Simulation summary

When a neutral N monovacancy (V_N) in chalcopyrite MgSiN2 (No. 122) (32 atoms per supercell) is calculated with DFT (PBEsol), the M_tot per cell is 0.926 μB and the highest spin moment of any atom is 0.112 μB.
When the (11-20) surface of Sn2GeSi (R3m) (8.6 Å film, hydrogen-capped) is calculated with optB88-vdW, the electron affinity χ is 3.87 eV.
When P on the Se site (P_Se) (next to 3 Hf) in HfTaSe4 (No. 164) (site fraction 1/16) is calculated with PET-OMat-S (machine-learned potential) (remark: doubtful: it includes the strain energy of another functional's geometry), the substitution energy is 1.64 eV.
We ran DFT (r2SCAN) on PbSnSSe(11-20) (No. 160) (slab thickness = 4.3 Å) (remark: doubtful: it includes the strain energy of another functional's geometry) and found that its γ_surf is 0.17 J/m2.
When ordered Mg0.5Zn0.5O (No. 8) is calculated with SevenNet-l3i5 (machine-learned potential), the formation energy per atom is -2.04 eV atom⁻¹.
When a neutral In antisite on the Sb site (In_Sb) in InGaPSb (No. 156) (36 atoms per supercell) is calculated with DFT (PBE), the DOS near EF (about ±0.4 eV) is 0.203 states/eV per atom.
We ran PET-OMAD-S+D3(BJ) (machine-learned potential) on ordered Ga0.5In0.5N(11-20) (No. 166) (slab thickness = 7.9 Å) and found that its γ_surf is 2.19 J/m2.
When RuCoNiCu (No. 119) is calculated with SevenNet-0 (machine-learned potential) (remark: without LO-TO splitting), the highest phonon wavenumber at q = 0 (without LO–TO splitting) is 227 cm^-1.
When InGa2Al3N6 (No. 8) is calculated with PET-MAD-S 1.6 (machine-learned potential), the formation energy per atom is -1.02 eV atom⁻¹.
When the (11-20) surface of Al3As2Sb (P3m1) (6.2 Å film) is calculated with DFT (PBE), the IP is 5.12 eV.
When Ti4PdPt3Sn4 (No. 215) is calculated with AM05 (remark: doubtful: it includes the strain energy of another functional's geometry), the formation energy per atom is -0.72 eV atom⁻¹.
When Be2Ge2As3P (No. 6) is calculated with AM05 (remark: doubtful: it includes the strain energy of another functional's geometry), the formation energy per atom is -0.09 eV atom⁻¹.
When a (100) film of Al2Cu (thickness ≈ 13 Å, Ir substituted for the outermost Cu) is calculated with DFT (r2SCAN) (remark: doubtful), the vacuum work function is 4.42 eV.
When Fe2CoNiB2(110) (No. 42) (slab thickness = 5.3 Å) is calculated with DFT-LDA (remark: doubtful), the highest spin moment of any atom is 2.454 μB.
When a neutral Ge antisite on the As site (Ge_As) in a sheet of GeAsSe (24 atoms per supercell) is calculated with PBE+D3(BJ), the IP is 5.22 eV.
When Fe3NiB2 (No. 42) is calculated with SCAN (remark: doubtful: it includes the strain energy of another functional's geometry), the formation energy per atom is -0.28 eV atom⁻¹.